AsLa3P2Pd3 [P6_3/mmc] by DFT-r2SCAN → calculated band gap 0.00 eV
Co2Cr7In2S16 [R3m] by DFT-HSE06 → calculated band gap 1.50 eV